{"formula": "Tb2Pd2Pb", "sg": "P4/mbm", "case": "Pb–Pd antisite pair, charge: 0", "xc": "r²SCAN", "energy cost of swapping two nearby atoms [eV]": 1.34}
{"formula": "BaLaGaO4", "sg": "P212121", "case": "Ba–La antisite pair, charge: 0", "xc": "r²SCAN", "energy cost of swapping two nearby atoms [eV]": 1.02}